DFT results

TiNbFe (Imma) by r2SCAN => density 7.122 g/cm³, mean NN distance 2.528 Å, lattice parameter a 5.196 Å, b lattice parameter 5.483 Å, c-axis length 6.436 Å, ⟨d⟩ from the Ti site to its 16 NNs 3.019 Å
Al2BSb3 (I-4m2) by r2SCAN => density 4.646 g/cm³, mean NN distance 2.519 Å, lattice parameter a 4.128 Å, c-axis length 18.04 Å, ⟨d⟩ from the Sb site to its 4 NNs 2.558 Å
GaPdCaBa (R3m) by r2SCAN => density 4.404 g/cm³, mean NN distance 2.911 Å, lattice parameter a 4.464 Å, c-axis length 23.18 Å, ⟨d⟩ from the Pd site to its 3 NNs 2.577 Å
TaZrB4 (P6/mmm) by r2SCAN => density 9.032 g/cm³, mean NN distance 2.033 Å, lattice parameter a 3.127 Å, c-axis length 6.849 Å, ⟨d⟩ from the Ta site to its 12 NNs 2.443 Å
Ti2HfCN (Imm2) by r2SCAN => density 7.829 g/cm³, mean NN distance 2.131 Å, mean nearest-neighbour (NN) distance of nitrogen for a coordination number of 6 2.152 Å, mean nearest-neighbour (NN) distance of carbon for a coordination number of 6 2.156 Å
Mo2Ti2N3 (C2/m) by r2SCAN => density 7.257 g/cm³, mean NN distance 2.080 Å, lattice parameter a 9.876 Å, b lattice parameter 2.938 Å, c-axis length 5.319 Å, conventional-cell β 102.2 deg
Zn2Lu2AsSbO2 (P4mm) by r2SCAN => density 8.333 g/cm³, mean NN distance 2.398 Å, lattice parameter a 3.944 Å, c-axis length 9.088 Å, ⟨d⟩ from the Lu site to its 4 NNs 2.220 Å
YGa4AlN6 (P3m1) by r2SCAN => density 5.421 g/cm³, mean NN distance 1.958 Å, lattice parameter a 3.250 Å, c-axis length 16.04 Å, ⟨d⟩ from the Y site to its 4 NNs 2.176 Å
Mo3AsP2 (R32) by r2SCAN => density 7.831 g/cm³, mean NN distance 2.471 Å, lattice parameter a 5.676 Å, c-axis length 9.683 Å, mean nearest-neighbour (NN) distance of phosphorus for a coordination number of 6 2.478 Å, mean nearest-neighbour (NN) distance of arsenic for a coordination number of 6 2.507 Å
InGaSb2Se2Te4 (Pm) by rVV10 => density 6.004 g/cm³, mean NN distance 2.858 Å, lattice parameter a 7.368 Å, b lattice parameter 4.160 Å, c-axis length 10.08 Å, conventional-cell β 101.1 deg
SnCuY3Se7 (P6_3) by HSE06 => density 5.710 g/cm³, mean NN distance 2.547 Å, lattice parameter a 10.19 Å, c-axis length 6.474 Å, ⟨d⟩ from the Y site to its 9 NNs 3.111 Å [experiment: density = 5.8564 g/cm³ (hexagonal, calculated from X-ray cell), a = 10.127, c = 6.359 Å (hexagonal)]
LaIn2BiTe6 (Cm) by r2SCAN+D3(BJ) => density 6.399 g/cm³, mean NN distance 2.956 Å, lattice parameter a 21.50 Å, b lattice parameter 4.324 Å, c-axis length 7.629 Å, conventional-cell β 100.5 deg
ErNaO2 (I4_1/amd) by PBEsol => density 7.025 g/cm³, mean NN distance 2.256 Å, lattice parameter a 4.559 Å, c-axis length 10.11 Å, ⟨d⟩ from the Er site to its 6 NNs 2.279 Å
NiAuY (Imma) by r2SCAN => density 10.62 g/cm³, mean NN distance 2.746 Å, lattice parameter a 5.276 Å, b lattice parameter 5.606 Å, c-axis length 7.288 Å, ⟨d⟩ from the Au site to its 12 NNs 2.909 Å
ScS (P6_3/mmc) by r2SCAN => density 3.531 g/cm³, mean NN distance 2.629 Å, lattice parameter a 3.624 Å, c-axis length 6.370 Å, ⟨d⟩ from the S site to its 6 NNs 2.629 Å [experiment: ScS (Fm-3m): density = 3.59 g/cm³ (pycnometry)]
MoKCs2Br3F3 (Fmm2) by HSE06 => density 3.939 g/cm³, mean NN distance 2.578 Å, lattice parameter a 9.329 Å, b lattice parameter 11.63 Å, c-axis length 10.85 Å, average Br nearest-neighbor distance 2.634 Å
Eu2CdBi2 (Cmc21) by PBEsol => density 8.909 g/cm³, mean NN distance 3.075 Å, lattice parameter a 4.857 Å, b lattice parameter 17.67 Å, c-axis length 7.248 Å, mean first-shell distance at the Eu site 3.502 Å
Cu3KCs2As2 (R-3m) by r2SCAN => density 4.541 g/cm³, mean NN distance 2.842 Å, lattice parameter a 6.268 Å, c-axis length 20.81 Å, mean nearest-neighbour (NN) distance of potassium for a coordination number of 14 3.961 Å, mean nearest-neighbour (NN) distance of cesium for a coordination number of 14 3.719 Å
ordered ZnS0.75Se0.25 (R3m) by r2SCAN => density 4.458 g/cm³, mean NN distance 2.345 Å, lattice parameter a 3.859 Å, c-axis length 37.84 Å, ⟨d⟩ from the Zn site to its 4 NNs 2.364 Å
Cd3MgBa2Ge4 (C222) by PBEsol => density 6.373 g/cm³, mean NN distance 2.830 Å, lattice parameter a 6.541 Å, b lattice parameter 11.26 Å, c-axis length 6.557 Å, mean nearest-neighbour (NN) distance of magnesium for a coordination number of 4 2.745 Å
ordered Hf0.5Zr1.5In (P-3m1) by r2SCAN => density 8.511 g/cm³, mean NN distance 2.948 Å, lattice parameter a 5.046 Å, c-axis length 6.034 Å, mean nearest-neighbour (NN) distance of zirconium for a coordination number of 11 3.166 Å, mean nearest-neighbour (NN) distance of hafnium for a coordination number of 11 3.229 Å
Sr4H3F5 (P-43m) by r2SCAN => density 3.797 g/cm³, mean NN distance 2.514 Å, lattice parameter a 5.810 Å, mean nearest-neighbour (NN) distance of fluorine for a coordination number of 4 2.515 Å, mean nearest-neighbour (NN) distance of hydrogen for a coordination number of 4 2.518 Å
Rh (R-3m) by r2SCAN => density 12.38 g/cm³, mean NN distance 2.681 Å, lattice parameter a 2.694 Å, c-axis length 19.77 Å, shortest distance between rhodium and a neighbouring atom 2.681 Å [experiment: Rh (Fm-3m): density = 12.41 g/cm³ (wrought metal)]
Si5GeP6 (Cm) by r2SCAN+D3(BJ) => density 2.695 g/cm³, mean NN distance 2.264 Å, lattice parameter a 6.123 Å, b lattice parameter 10.61 Å, c-axis length 7.839 Å, conventional-cell β 105.1 deg